r2SCAN predicts that interstitial Cu in MnGeN2 (Pna21) has a relaxation volume Ω_rel of an interstitial copper atom of 14.5 Å³ and a ΔM_tot of the cell on adding one Cu atom of 1 μB.
r2SCAN gives interstitial Cu in fluorite-type CoSi2 (Fm-3m) (remark: with one Co atom pushed out of its site) a relaxation volume Ω_rel of an interstitial copper atom of 7.4 Å³.
r2SCAN predicts that a copper interstitial in TaV2C2 (No. 166) (remark: with one C atom pushed out of its site) has a relaxation volume Ω_rel of an interstitial copper atom of 10.5 Å³.
r2SCAN gives a copper interstitial in perovskite GdGaO3 a relaxation volume Ω_rel of an interstitial copper atom of 24.4 Å³ and a ΔM_tot of the cell on adding one Cu atom of 1 μB.
r2SCAN+rVV10 gives a copper interstitial in Hg4BeSe5 (No. 82) a relaxation volume Ω_rel of an interstitial copper atom of 19.6 Å³ and a ΔM_tot of the cell on adding one Cu atom of 0.00 μB.
r2SCAN gives interstitial Cu in Fe4AlSi3 (P4/mmm) (remark: with one Fe atom pushed out of its site) a relaxation volume Ω_rel of an interstitial copper atom of 24.9 Å³.
r2SCAN predicts that interstitial Cu in B2 MnNi (Pm-3m) has a relaxation volume Ω_rel of an interstitial copper atom of 19.9 Å³ and a ΔM_tot of the cell on adding one Cu atom of -3.32 μB.
r2SCAN gives a copper interstitial in NiPt3Si4 (No. 11) (remark: with one Ni atom pushed out of its site) a relaxation volume Ω_rel of an interstitial copper atom of 13.8 Å³.
r2SCAN+rVV10 gives a copper interstitial in ordered Mg0.2Zn0.8Te (No. 156) a relaxation volume Ω_rel of an interstitial copper atom of 16.1 Å³ and a ΔM_tot of the cell on adding one Cu atom of 0.00 μB.
r2SCAN predicts that interstitial Cu in YTa3N6 (P21/m) has a relaxation volume Ω_rel of an interstitial copper atom of 14.8 Å³ and a ΔM_tot of the cell on adding one Cu atom of 0.00 μB.
r2SCAN predicts that a copper interstitial in monoclinic SrBiO3 has a relaxation volume Ω_rel of an interstitial copper atom of 21.7 Å³.
r2SCAN+rVV10 predicts that a copper interstitial in Hg3BeTe4 (No. 215) has a relaxation volume Ω_rel of an interstitial copper atom of 19.5 Å³ and a ΔM_tot of the cell on adding one Cu atom of 0.00 μB.
r2SCAN predicts that interstitial Cu in Pd15InBi4 (P4/mmm) has a relaxation volume Ω_rel of an interstitial copper atom of 26.3 Å³ and a ΔM_tot of the cell on adding one Cu atom of 0.00 μB.